Calculated properties

[RPBE+D4] Ni substituting for Si at the coincidence interface of Pnma NiSi(010) with two sheets of graphene, one antisite atom per 1.13 nm², matched at 4:21 surface cells, rotated by 12.6°, graphene strained by 2.4% and 1% (remark: not checked against measurements; an idealized interface, with no sites tried inside the graphene): segregation energy from a substitutional site in bulk NiSi (negative if bound) (most stable site) = -1.39 eV
[r2SCAN] Zn substituting for Si at the (110) twin boundary in MnP-type NiSi, substituting on the most open Si site, one solute atom per 0.68 nm² (remark: not checked against measurements): segregation energy from a substitutional site in bulk NiSi (negative if bound) = 0.02 eV
[r2SCAN] Cl substituting for Ni at the coincidence interface of Pnma NiSi(010) with Ta-terminated WC-type TaN(0001), substituting on the most open Ni site, one solute atom per 1.42 nm², matched at 5:19 surface cells, rotated by 7.4°, TaN strained by 3.5% and -3% (remark: not checked against measurements; an idealized interface, with no sites tried inside the TaN): segregation energy from a substitutional site in bulk NiSi (negative if bound) = -3.18 eV